First-principles data

Q: What does RPBE at r2SCAN's lattice give for the N<sub>O</sub>–H<sub>i</sub> pair in rutile germanium(IV) oxide (P4<sub>2</sub>/mnm) (charge +1, Cs symmetry, local vibrational mode: the 3rd highest of 3, a bend or wag of H across its bond to O)?
A: The mode frequency (harmonic) is 940 cm-1.

Task: estimate the DFT (PBEsol) result for the band of the bend of OH bonded to Si (the highest in wavenumber of 3 such; one mode per cell) at the reacting site after the step O-H* + Si(nPr)(OMe)3 → O-Si(OMe)3* + C3H8 on α-cristobalite SiO2(101) with 4.9 single silanols per nm² (1.6 nm² cell) (remark: such values missed their lab check in r2SCAN+rVV10; the product may have lower forms).
Answer: harmonic normal-mode frequency 1052 cm-1

Task: estimate the DFT (PBEsol) result for the band of the rock of SH2 bonded to Zn (mixed with the wag of SH2 bonded to Zn; the higher in wavenumber of 2 such; one mode per cell) at the reacting site after the step S-H* + MoO2Cl2 → S-MoO2Cl* + HCl on zinc-blende ZnS(110) with 1 ML of H<sub>2</sub>S (one per surface Zn), one-third dissociated into SH and H (1.2 nm² per periodic cell) (remark: the product may have lower forms).
Answer: harmonic normal-mode frequency 685 cm-1

Task: estimate the r2SCAN+rVV10 result for the band of the bend of OH bonded to Ga (the lower in wavenumber of 2 such; one mode per cell) at the reacting site before the step O-H* + O-ZnEt* → (O)2Zn* + C2H6 (earlier: ZnEt2 binds at O-H and loses Et as C2H6) on a-InGaZnO<sub>4</sub> surface at a coverage of 6.9 OH/nm² (1.2 nm² per periodic cell) (remark: such values missed their lab check in r2SCAN+rVV10; one small patch, and a learned potential made the glass).
Answer: harmonic normal-mode frequency 825 cm-1

Task: estimate the RPBE at r2SCAN's lattice result for P on N's site next to P on N's site in wurtzite GaN (P63mc) (charge +2, Cs symmetry, local vibrational mode: the 3rd highest of 4, in a phonon gap) (remark: its lab check passed, but had no case like this).
Answer: mode frequency (harmonic) 439 cm-1

Q: What does r2SCAN+rVV10 give for the band of the skeletal bend at CH bonded to two C and Ru (the lower in wavenumber of 2 such; 3 modes per cell) at the reacting site after the step Ru(EtCp)2 → C14H17Ru* + H* (Ru(EtCp)2 dissociates at a C-H bond of an ethyl's CH3) on clean Ir(111) surface (1.0 nm² per periodic cell) (remark: such values missed their lab check in r2SCAN+rVV10; the product may have lower forms)?
A: The intensity-weighted band centre (harmonic) is 597 cm-1 and the harmonic frequency of the deuterated isotopologue (D replacing H) is 524 cm-1.

Q: What does rev-vdW-DF2 give for the band of the antisymmetric Al-O stretch of O bonded to three Al and Hf (mixed with the motion of the slab's own bonds; one mode per cell) at the reacting site after the step O-H* + HfCl4 → O-HfCl3* + HCl on a-Al<sub>2</sub>O<sub>3</sub> surface at a coverage of 7.2 OH/nm² (1.1 nm² per periodic cell) (remark: such values missed their lab check in r2SCAN+rVV10; one small patch, and a learned potential made the glass; other bonds also changed, which the equation doesn't show; the product may have lower forms)?
A: The harmonic normal-mode frequency is 735 cm-1.

Task: estimate the DFT (PBEsol) result for the band of the symmetric C-H stretch of CH3 bonded to O (one mode per cell) at the reacting site before the step OMe* → H2C=O* + H* (earlier: OMe is adsorbed alone) on clean Ru(0001) surface (1.0 nm² per periodic cell) (remark: such values missed their lab check in r2SCAN+rVV10).
Answer: harmonic normal-mode frequency 2931 cm-1

Q: What does DFT (PBEsol) give for As on Ge's site next to B on Ge's site in diamond-cubic Ge (Fd-3m) (at the measured lattice, charge 0, C3v symmetry, local vibrational mode: the highest of 2, 2-fold degenerate)?
A: The ω<sub>harm</sub> (64-site cell, 1 k-point) is 546 cm-1.

Task: estimate the HSE06 at r2SCAN's lattice result for C on As's site next to a vacancy of B in cubic BAs (F-43m) (charge 0, C3v symmetry, local vibrational mode: the highest of 5, 2-fold degenerate) (remark: another spin is lower in r2SCAN).
Answer: ω<sub>harm</sub> (64-site cell, 1 k-point) 921 cm-1

Q: What does DFT (r2SCAN) give for the Si<sub>In</sub>–Zn<sub>Ga</sub> pair in CuAu-I ordered In<sub>0.5</sub>Ga<sub>0.5</sub>As (P-4m2) (In and Ga in alternate (001) planes (the real alloy is mostly random), charge 0, C1 symmetry, local vibrational mode: the highest of 3)?
A: The mode frequency (harmonic) is 365 cm-1, the ω<sub>harm</sub> (64-site cell, 1 k-point) is 371 cm-1 and the harmonic wavenumber for ²⁸Si → ³⁰Si isotopic substitution at the Si atom of the defect is 355 cm-1.

Q: What does rev-vdW-DF2 give for the band of the antisymmetric C-H stretch of CH3 bonded to C (the highest in wavenumber of 3 such; one mode per cell) at the reacting site after the step ZnEt2 → ZnEt* + Et* on clean Mo(110) surface (1.1 nm² per periodic cell) (remark: such values missed their lab check in r2SCAN+rVV10; the product may have lower forms)?
A: The harmonic normal-mode frequency is 3034 cm-1.

Task: estimate the DFT (r2SCAN) result for the Mg<sub>C</sub>–C<sub>i</sub> pair in cubic diamond (carbon) (charge -1, C1 but nearly Cs symmetry, further mode above the host's phonon bands: the highest of 3, largest on a C with 4 C as neighbours).
Answer: mode frequency (harmonic) 1453 cm-1

Q: What does rev-vdW-DF2 give for the band of the bend of CH bonded to two C and Ru (mixed with the C-C stretch of CH bonded to two C and Ru; the 4th highest in wavenumber of 6 such; 2 modes per cell) at the reacting site after the step RuCp2 → Ru(C5H5)* + C5H5* on clean W(110) surface (1.1 nm² per periodic cell) (remark: such values missed their lab check in r2SCAN+rVV10; the product may have lower forms)?
A: The intensity-weighted band centre (harmonic) is 994 cm-1.

Q: What does DFT (PBEsol) give for the band of the antisymmetric N-H stretch of weakly hydrogen-bonded NH2 bonded to Hf and Si (2 modes per cell) at the reacting site after the step N-HfCl3* + N2H4 → N-HfCl2(NHNH2)* + HCl (earlier: HfCl4 binds at N-H and loses Cl as HCl) on β-Si<sub>3</sub>N<sub>4</sub>(0001) with NH<sub>2</sub> and NH coverages of 6.0 and 6.0 nm⁻² (1.5 nm² per periodic cell) (remark: such values missed their lab check in r2SCAN+rVV10; the product may have lower forms)?
A: The intensity-weighted band centre (harmonic) is 3437 cm-1.

Task: estimate the DFT (r2SCAN) result for the F<sub>O</sub>–H<sub>i</sub> pair in polar orthorhombic hafnium(IV) oxide (Pca2<sub>1</sub>) (charge -2, at a 3-fold site of O, C1 symmetry, local vibrational mode: the 2nd highest of 3).
Answer: mode frequency (harmonic) 1323 cm-1, ω<sub>harm</sub> (96-site cell, 1 k-point) 1330 cm-1 and harmonic vibrational frequency of the deuterated defect (H → D) 954 cm-1